B2 LaZn / PBE+D3 / DOS near EF (about ±0.2 eV) 1.019 states/eV per atom / average Fermi velocity 4.292 10⁵ m/s
AgSr2CBr (P4/mmm) / GGA-PBE / DOS near EF (about ±0.2 eV) 0.305 states/eV per atom
ordered Ba₀.₅Sr₀.₅Si₂ (P-3m1) / LDA (VWN) / DOS near EF (about ±0.2 eV) 0.272 states/eV per atom
platinum palladium nickel germanide (PtPdNi₂Ge₄) (Pm), +2% biaxial strain in the (001) plane, other dimensions held / TPSS (remark: doubtful: the average over energy may be far from the value at the Fermi level itself, and can even change the other way) / DOS near EF (about ±0.2 eV) 0.310 states/eV per atom